Simulation summary

Q: What does DFT-PBEsol give for a (10-10)-oriented AuPt surface [P6_3/mmc] (slab thickness = 7.3 Å) (remark: doubtful)?
A: The electronic density of states near the Fermi level (within about 0.4 eV) is 0.847 states/eV per atom.

Task: estimate the DFT-r2SCAN result for Fe substituting for Al (next to 6 Al, 3 Co, 4 Rh and 1 Ru) in RuRh2Co2Al5 [Cm] (1 in 15).
Answer: electronic density of states near the Fermi level (within about 0.4 eV) 0.246 states/eV per atom, spin polarization near the Fermi level 3.21 %, M_tot per cell 5.226 Bohr magnetons and largest local spin magnetic moment μ_spin 3.289 Bohr magnetons